Simulation summary

Q: What does rev-vdW-DF2 give for CHCCHCC adsorbed on Sc/Si-terminated ScSi(010) (axes c < a < b)?
A: The shortest bond from adsorbate C to surface Sc is 2.25 Å, the shortest bond from adsorbate C to surface Si is 1.99 Å, the longest C-C bond length within the adsorbate is 1.43 Å and the longest C-H bond length within the adsorbate is 1.13 Å.

Task: estimate the rev-vdW-DF2 result for cyclopentadiene (C5H6) on the mixed Al/Sc termination of Al$_{3}$Sc(111).
Answer: shortest bond from adsorbate C to surface Sc 2.45 Å, shortest bond from adsorbate C to surface Al 2.30 Å and longest C-C bond length within the adsorbate 1.54 Å